Computed values

Q: What does r2SCAN on HSE06 geometries give for a Cr-on-B substitution in zinc-blende boron nitride (charge -2, spin 5/2, about Td symmetry, nucleus: B with 4 N at 1.55 to 1.57 Å, 4.41 Å from the atom with the most spin, mean of 12 alike)?
A: The C_Q(¹¹B) is -0.23 MHz and the local spin population from Voronoi analysis is 0.007 electrons.